Simulation summary

crystal	space group	theory	result
BiGeTe3	P21/m	r²SCAN+rVV10	field gradient Vzz (Bi) -10.9 ×10²¹ V/m²; field gradient's asymmetry (Bi) 0.64; quadrupole coupling size (Bi) 112 MHz; highest NQR line (Bi) 18.0 MHz; field gradient Vzz (Ge) 1.40 ×10²¹ V/m²; field gradient's asymmetry (Ge) 0.46
monoclinic Cu3Pd2La2	#12	r2SCAN	absorption of a small sphere in water (400 to 700 nm) 19 μm²/μm³; absorption of a small sphere in water (700 to 1350 nm) 5.1 μm²/μm³
Ba5Nb5O14	P2/m	r2SCAN	states at the Fermi level 0.26 per eV per atom
Hf3ZrCo	Cmmm	r2SCAN	net magnetic moment 0.00 μB/atom
trigonal GaMgLaGe2	#156	r2SCAN	interband ε2 (3 eV) 19; interband ε2 (5 eV) 7.8
Li5PaO5	C2/m	r²SCAN shifted to the HSE06 gap	refractive index at long wavelengths 1.78; electronic permittivity 3.17; refractive index at 589 nm 1.81; birefringence at long wavelengths 0.036; birefringence at 589 nm 0.038; Abbe number 40
orthorhombic Al2Ga3Sr3	#63	r2SCAN	formation energy -0.46 eV/atom
monoclinic TaSr2TlO6	#14	r2SCAN	electrons per atom (filled shells, O 2p) 5.1; band centre from the valence band top (filled shells, O 2p) -1.72 eV